Computed values

## diamond cubic silicon, Se_Si–Hᵢ pair, charge 0, C3v symmetry, local vibrational mode: the highest of 2, mainly a stretch of Si-H
HSE06 at r2SCAN's lattice results
harmonic frequency calculated in the 64-atom host supercell with one k-point: 1928 cm^-1

## α-quartz SiO2(0001) with 9.7 geminal silanols per nm², band of the bend of OH bonded to Si (mixed with the antisymmetric Si-O stretch of OH bonded to Si; motion of the slab's own bonds; the lower in wavenumber of 2 such; 5 modes per cell), 1.4 nm² cell
rev-vdW-DF2 results
remark: such values missed their lab check in r2SCAN+rVV10
intensity-weighted average harmonic wavenumber: 997 cm^-1

## (0001) surface of β-Si₃N₄ bearing 6.0 NH₂ and 6.0 NH per square nanometer, band of the scissor of NH2 bonded to Si (5 modes per cell) at the reacting site before the step Mo(CO)6 → Mo(CO)5* + CO, 1.5 nm² per periodic cell
rev-vdW-DF2 results
remark: such values missed their lab check in r2SCAN+rVV10
intensity-weighted average harmonic wavenumber: 1480 cm^-1

## aminated monoclinic HfO2(001), with 3.8 bridging NH2 and 3.8 bridging OH per nm², band of the twist of NH2 bonded to two Hf (mixed with the wag of NH2 bonded to two Hf; 4 modes per cell), 1.1 nm² per periodic cell
rev-vdW-DF2 results
remark: such values missed their lab check in r2SCAN+rVV10
intensity-weighted average harmonic wavenumber: 667 cm^-1